Computed values

r2SCAN+rVV10 run on Mo(110) with 10.7 Cl atoms per nm² coadsorbed with a pre-existing (2×1) half monolayer of O in three-fold hollow sites, surface unit cell of 1.12 nm² (remark: a rebuilt layer, which a real surface needn't reach; from a provisional projection) finished: mean ICOHP of the intact back bonds to Mo, O before the modification (lifted surface Mo bonded to 4 Cl of the added atoms) = -2.37 eV, mean ICOHP of the intact back bonds to Mo, O after the modification (lifted surface Mo bonded to 4 Cl of the added atoms) = -1.97 eV